Within HSE06 hybrid DFT, Cs3Ir2O6 (R-3) is found to have a theoretical VBM–CBM gap of 1.22 eV.
LaPaN2Se (I4mm) was studied in r2SCAN meta-GGA, where its electron density-of-states effective mass equals 2.1 m_e, its effective density of states at the conduction band edge at room temperature equals 7.5e+19 cm^-3, its energy difference between the first and second conduction bands equals 0.14 eV, its hole effective mass m_p* equals 0.91 m_e, its m*_DOS,h equals 2.6 m_e and its valence band effective density of states N_v at room temperature equals 1e+20 cm^-3.
Y2CoPtAl4 (Amm2) was studied in r2SCAN meta-GGA, where its unscreened intraband plasma energy equals 3.73 eV, its minimum Drude plasma frequency over polarization directions equals 3.03 eV, its lowest plasmon excitation energy equals 15.38 eV, its −Re(ε)/Im(ε) at a wavelength of 633 nm equals 0.02, its solar energy absorption of an opaque layer equals 45 % and its luminous transmittance of a 10 nm thick film equals 25 %.
Within r2SCAN meta-GGA, SrNi2Rh (R3m) is found to have a heat of formation of -0.07 eV atom⁻¹.
Cs3CeU2S6 (C2/m) was studied in r2SCAN+rVV10, where its magnetic moment per atom equals 0.00 μB/atom.
Within r2SCAN+rVV10 shifted to the HSE06 gap, NaSCN·2H2O (C2/c) is found to have a refractive index along the b axis at 589 nm of 1.55, a refractive index at 589 nm for light polarized nearly perpendicular to the ab plane of 1.55 and a refractive index at 589 nm in a direction 9° from the a axis of 1.96.
Ca4Au5Si3 (Cm) was studied in r2SCAN meta-GGA, where its density of states at the Fermi level with spin-orbit coupling equals 0.36 per eV per atom.
Within r2SCAN meta-GGA, Ga4NbO8 (C2/m) is found to have a hole eff. mass (b direction) of 0.29 m_e.
PaPuCl5 (P21/m) was studied in HSE06 hybrid DFT, where its theoretical VBM–CBM gap equals 0.68 eV.
Sc2Pt2Zn15 (R-3m) was studied in r2SCAN meta-GGA, where its L* value equals 79, its a* equals 1, its yellowness (b*) equals 6 and its chroma in the CIE L*a*b* colour space equals 7.
Mn(O2)2 (P2/m) was studied in r2SCAN meta-GGA, where its stiffness coefficient c46 equals 3.6 GPa.
Within r2SCAN meta-GGA, Ba2Zn4SnSi3 (P4mm) is found to have a barium 5d density of states at the Fermi energy per eV per barium atom of 0.14, a zinc 3d density of states at the Fermi energy per eV per zinc atom of 0.006, a tin 5s density of states at the Fermi energy per eV per tin atom of 0.011, a tin 5p density of states at the Fermi energy per eV per tin atom of 0.25 and a silicon 3p density of states at the Fermi energy per eV per silicon atom of 0.18.